DFT results

We ran RPBE//rev-vdW-DF2 on the reaction O3* → O2* + O* on Ir(111) (remark: it probably has a faster way to split; no saddle, as the path falls straight to the products) and found that its maximum energy along the proposed reaction path, relative to the adsorbed reactant is 0.04 eV and its barrier along the proposed path, relative to the gas-phase reactant is -1.70 eV.

We ran optB88-vdW//r2SCAN+rVV10 on the reaction O-H* + MoCl5 → O-MoCl4* + HCl at a full inhibitor layer of phenol (bound by phenol + OH* → C6H5O* + H2O; 3.6 per nm²) on amorphous Al₂O₃ film surface with an areal OH density of 7.2/nm² (1.11 nm² cell) (remark: not checked against measurements; from a constrained structure, not a true saddle; one patch of a glass that a learned potential made; the slab has a lower form) and found that its transition-state energy referenced to the reactants at infinite separation is 1.32 eV, its transition-state energy relative to the adsorbed state is 2.18 eV and its ΔE‡ shift of the TS level by the inhibitor (inhibited − uninhibited, best site on each) is 2.55 eV.

When substitutional F at the O site in an amorphous SiO₂ stack between TaN(001) electrodes with 4.0 extra O/nm² (2.5 Å from the electrode's outer plane at interface 1, at a site bonded to 1 Si + 1 Ta, 8.0×10¹³ per cm²) is calculated with HSE06 hybrid DFT (remark: one site in one model), the electron transfer to the electrode from the defect (QTAIM/Bader), number of electrons is 0.52 and the Bader effective charge of the F atom (negative = electrons gained) is -0.88 e.

When an In atom (bonded to 6 O at 2.10 to 2.42 Å) in low-density amorphous InGaZnO₄ (4.75 g/cm³) (defect-free, quenched sample 1) is calculated with HSE06 on r2SCAN geometries (remark: such values missed their lab check, which had only other elements; a learned potential made the glass), the quadrupole coupling constant C_Q of ¹¹⁵In is 197 MHz.

We ran r2SCAN+rVV10 on cation-codoped polar orthorhombic HfO₂ containing Al (12.5% of cation sites) and Ta (12.5% of cation sites) (stress-free, one quasi-random Hf24Al4Ta4O64 cell, single domain, axis 1 the long one and 3 along the polarization as counted from fluorite) (remark: not checked against measurements) and found that its piezoelectric coefficient e33 is -2.19 C/m², its piezoelectric coefficient e31 is -3.85 C/m², its piezoelectric coefficient e32 is -2.05 C/m², its piezoelectric coefficient e15 is -0.67 C/m² and its piezoelectric coefficient e24 is 0.36 C/m².

We ran ωB97X-D3(BJ) on gaseous SiF3(StBu)⁻ (doublet, in loosely held pieces, anion of: (tert-butanethiolato)trifluorosilane) and found that its minimum internuclear distance r_min(Si–F) is 1.621 Å and its d(Si–S) is 1.984 Å.

When the second transition state in the aqueous cleavage of the Al-F bond of AlF2(H2O)3-F by F⁻ (3 further explicit waters, etchant at 1 mol/L, a path on which the metal first binds the new group; at this point: Al-F breaks) is calculated with B3LYP-D4/C-PCM, the Al–F distance to the leaving group is 2.756 Å and the imaginary frequency magnitude is 104 cm^-1.

When the reaction 8 AlH3(N(CH3)3)(g) + TaBr5(g) → Al3Ta(s) + 5 AlH2Br(g) + 8 N(CH3)3(g) + 7 H2(g) is calculated with rev-vdW-DF2 (remark: this method missed its lab check, putting depositions too far uphill), the ΔE_rxn (electronic) is 1.96 eV, the reaction free energy at 200 °C with each gas at 1 bar is -5.75 eV, the reaction free energy at 300 °C with each gas at 1 bar is -7.20 eV and the reaction free energy at 400 °C with each gas at 1 bar is -8.66 eV.

When the reaction Ru(dmbd)(CO)2* → Ru(dmbd)(CO)* + CO* on Ru(10-15) (dmbd: 2,3-dimethylbutadiene) is calculated with rev-vdW-DF2 (remark: this method puts whole depositions too far uphill; a bond is so stretched that an adsorbate may be little more than its pieces), the reaction energy relative to isolated adsorbed species, without coadsorbate interactions is -0.12 eV.

We ran RPBE//rev-vdW-DF2 on the reaction COH* → OH* + C* on Si-terminated hexagonal MoSi2(10-11) and found that its forward barrier Ea,fwd, referenced to the adsorbed reactant is 0.90 eV.

We ran r2SCAN meta-GGA on Pb on Zr's site in monoclinic ZrO2 (P21/c) (in its lowest form at each charge) (remark: not checked against measurements) and found that its relaxation volume for q = -2, EF at the VBM is 16.5 Å3, its defect relaxation volume in charge state -2 at EF = E_CBM is 16.2 Å3, its slope of defect formation energy vs. (001) biaxial tensile strain, charge state -2, Fermi level at VBM is -320 meV/% and its slope of defect formation energy vs. tensile strain, uniaxial stress along [100], charge -2, Fermi level at the valence band edge is -152 meV/%.

We ran r2SCAN+rVV10 on an isolated Cu adatom on W(110) whose top layer contains Pb at a fraction of 1/4 (remark: not checked against measurements; the added element's arrangement is assumed) and found that its minimum activation energy for surface diffusion by hopping is 0.890 eV.

When an O atom (in C2CoNO3; bonded to C; one of 2 alike) of reacted Co(CO)3(NO) (split into C2CoNO3 (on Rh) and CO (on Rh)) on adsorbate-free Rh (111) facet (coverage 1.01 per nm²) is calculated with r2SCAN on r2SCAN+rVV10 geometries (remark: other products may be lower), the ground-state Bader charge of O is -1.12 e, the Bader charge of O with the core hole (hole charge included) is -0.73 e and the adsorbate's uptake of Bader electrons in response to core ionisation (overstates the charge transfer) is 0.89.

We ran r2SCAN+rVV10 on the band of the torsion of OH bonded to Si (one mode per cell) at the reacting site before the step O-H* + SiMe3(NMe2) → O-SiMe2(NMe2)* + CH4 on amorphous SiO₂ surface model (OH coverage = 4.1 nm⁻²) (1.5 nm² cell) (remark: such values missed their lab check in r2SCAN+rVV10; one small patch, and a learned potential made the glass; less sure, as it couples to atoms that were held) and found that its harmonic vibrational frequency is 504 cm^-1 and its ω_harm (D in place of H) is 365 cm^-1.

We ran HSE06 hybrid DFT on Ge on Ga's site next to interstitial H in beta-Ga2O3 (C2/m) (in its lowest form at each charge) (remark: the pair may not be bound; not checked against measurements) and found that its defect level E(+2/0) − Ev, hydrostatic strain with ΔV/V₀ = -1.5% is 3.783 eV, its defect level E(+2/0) − Ev, hydrostatic strain with ΔV/V₀ = +1.5% is 3.759 eV, its defect level E(+2/0) − Ev, (001) biaxial strain of -2% is 3.735 eV, its defect level E(+2/0) − Ev, (001) biaxial strain of +2% is 3.711 eV, its thermodynamic transition level ε(+2/0) relative to the valence band maximum, uniaxial stress along [100] giving -1% strain is 3.781 eV and its thermodynamic transition level ε(+2/0) relative to the valence band maximum, uniaxial stress along [100] giving +1% strain is 3.758 eV.

When the reaction Mo((CH3)3CN)2(N(CH3)2)N* + H* → Mo((CH3)3CN)2N* + HN(CH3)2* on Mo/N-terminated β-Mo2N(001) is calculated with optB88-vdW//rev-vdW-DF2 (remark: this method puts whole depositions too far uphill; the program warned about an electronic state), the reaction energy relative to isolated adsorbed species, without coadsorbate interactions is 0.48 eV.

When a free-standing (001) film of 8 cation layers cut from polar orthorhombic (Pca21) Hf0.5Zr0.5O2 (polar axis c, Hf and Zr in alternate planes, with 1 × (OH⁻ added on the positive face and H⁺ added on the negative face) per 26 Å² cell) is calculated with r2SCAN+rVV10 (remark: not checked against measurements), the Δd_1,2/d_bulk (cation layers counted from the positive-polarization face) is -3.9 %, the Δd_2,3/d_bulk (cation layers counted from the positive-polarization face) is -0.6 %, the Δd_3,4/d_bulk (cation layers counted from the positive-polarization face) is -0.5 %, the Δd_4,5/d_bulk (cation layers counted from the positive-polarization face) is -0.2 %, the Δd_5,6/d_bulk (cation layers counted from the positive-polarization face) is -0.2 % and the Δd_6,7/d_bulk (cation layers counted from the positive-polarization face) is 0.5 %.

We ran rev-vdW-DF2 on the reaction N2* → 2 N* on Si-terminated C54-TiSi2(111) (remark: this method missed its lab check) and found that its forward barrier Ea,fwd, referenced to the adsorbed reactant is 0.77 eV and its TS energy vs. gas-phase reactant is 0.42 eV.

We ran ωB97M(2)//PBE0-D3(BJ) on the gas-phase reaction Ta(OtBu)5 + H2S → Ta(OtBu)4(SH) + tBuOH (remark: not checked against measurements; the saddle lies below the separated products; the barrier from the reactants' complex may be much higher) and found that its apparent enthalpy barrier of the single step at 298 K, relative to infinitely separated reactants is 1.4 kJ mol⁻¹.

We ran rev-vdW-DF2//r2SCAN+rVV10 on CO₂ on 4H-polytype SiC(0001) whose top Si atoms each carry one H (coverage 1.02 per nm², intact) (remark: not checked against measurements) and found that its adsorption energy, defined as E(adsorbate/surface) − E(surface) − E(free adsorbate) is -0.12 eV.

We ran r2SCAN meta-GGA on β-Ga2O3 (C2/m) with H on 2.78% of the O sites (1.6×10²¹ cm⁻³) (periodic array of neutral dopants, site beside 3 Ga (1 of them tetrahedral), at the undoped r2SCAN lattice, site symmetry m, no spin-orbit coupling) (remark: the same calculation in HSE06 missed its lab check; another form is close in energy, and other methods may prefer it; the Fermi level is uncertain) and found that its Fermi level position with respect to the valence band edge (EF − Ev) is 4.239 eV and its shift of the absorption edge to higher energy is 1.287 eV.

We ran r2SCAN ΔSCF on r2SCAN+rVV10 geometries on a C atom (bonded to 2 H, O and C) of intact adsorbed EtOH on clean TiN(100) (coverage 0.86 per nm²) (remark: its lab check passed, but had no case like this; the hole is probably overscreened in this small cell) and found that its C 1s core-level binding energy relative to EF (calibrated against one experimental peak) is 287.97 eV.

We ran spin-polarized r2SCAN+rVV10 on geometries relaxed without spin on a wurtzite-phase GaN (0001) layer between two grounded O-terminated RuO₂ (101) contacts (8 cation planes thick, rutile RuO2 strained to fit the film, single domain) (remark: the same calculation in r2SCAN+rVV10 missed its lab check; the electrode is strained by up to 5.2%; an electrode reconstructed; an interface reacted; includes any change in the interface's bonding) and found that its ferroelectric modulation of the electron barrier height (polarisation away from minus towards the electrode) is 0.82 eV.

We ran r2SCAN ΔSCF on r2SCAN+rVV10 geometries on a B atom (bonded to 3 F, and to O of the surface) of intact adsorbed BF3 on Mo(110) slab with a p(2×1) array of O adatoms in threefold-coordinated hollows (½ monolayer) (coverage 0.89 per nm²) (remark: its lab check passed, but had no case like this) and found that its B 1s core-level binding energy relative to EF (calibrated against one experimental peak) is 193.68 eV.

When an O atom (bonded to 3 In and 1 Zn; 2.83 Å from the defect) at an O vacancy (charge 0; the missing O was bonded to 1 In and 3 Zn; nearest metals Zn at 1.5 Å, Zn at 1.7 Å, In at 1.9 Å, Zn at 2.5 Å and Zn at 3.6 Å) in amorphous indium gallium zinc oxide with an atomic ratio of In:Ga:Zn = 1:1:4 is calculated with r2SCAN meta-GGA (remark: not checked against measurements; a learned potential made the glass; with the core hole its sign may differ), the initial-state O 1s core-level binding energy shift relative to the O average in the defect-free film is 0.13 eV and the O 1s binding energy shift without final-state effects, relative to the same atom in the absence of the defect is 0.11 eV.

We ran r2SCAN+rVV10//rev-vdW-DF2 on gaseous Al2C12H38N4 in the saturated vapor over solid Al(tmeda)H3 (chain structure, space group P21/c, 4 formula units per primitive cell) (remark: the same calculation in rev-vdW-DF2 missed its lab check on differences between like compounds; melting and decomposition are ignored) and found that its yi at T_sat(1 Torr) is 1.9e-05.

We ran r2SCAN meta-GGA on an O atom (bonded to 4 Zn; 3.96 Å from the defect) at an O vacancy holding one H (charge -1; as H on metal; the missing O was bonded to 4 Zn; nearest metals Zn at 1.8 Å, Zn at 1.9 Å, Zn at 2.2 Å, Zn at 2.8 Å and Zn at 3.4 Å) in a-InZnO (In:Zn = 1:5) (remark: such values missed their lab check; a learned potential made the glass; it may ionize in a larger cell; metals trap two of the electrons, and in HSE06 such forms are almost never as stable as charge +1) and found that its oxygen-17 quadrupolar coupling C_Q is -2.07 MHz and its asymmetry ηQ of the quadrupole coupling tensor is 0.51.

When BBB* dissociation to B2* + B* on the IrAl(110) surface exposing both Al and Ir is calculated with rev-vdW-DF2 (remark: this method missed its lab check), the forward barrier Ea,fwd, referenced to the adsorbed reactant is 1.12 eV.

We ran HSE06 on r2SCAN+rVV10 geometries on layered hexagonal (held flat) Al0.75Sc0.25N with Gd on 2.08% of the cation sites (stress-free, one quasi-random Al35Sc12GdN48 cell) (remark: this method missed its lab check; 4f levels left out) and found that its computed band gap (counting any defect levels) is 2.98 eV.

When monoclinic La₃Ni₄Ga₂ (#12) (r2SCAN structure, axes b < c < a) is calculated with GGA-PBEsol, the ⟨vF⟩ is 2.94 ×10⁵ m/s.

When an Ta atom inserted into amorphous Ta₇₅Si₂₅ (relaxed from the largest voids, mean over sites) is calculated with RPBE on r2SCAN geometries (remark: the same calculation in r2SCAN missed its lab check; a learned potential made the glass; some hops don't start from their lowest state; other atoms move most in some hops; single hops understate the barrier to diffusion), the minimum single-hop barrier is 1.68 eV and the solution energy at the transition state of the lowest-barrier hop (bulk Ta reference) is 3.11 eV.

We ran scalar-relativistic r2SCAN on the neon–vanadium neutral-atom pair in isolation (lowest electronic state found, spin-unrestricted) and found that its S² expectation value at an internuclear distance of 0.125 Å is 3.75, its S² expectation value at an internuclear distance of 0.15 Å is 3.75, its S² expectation value at an internuclear distance of 0.2 Å is 0.75, its S² expectation value at an internuclear distance of 0.25 Å is 0.76, its S² expectation value at an internuclear distance of 0.3 Å is 0.76 and its S² expectation value at an internuclear distance of 0.35 Å is 0.76.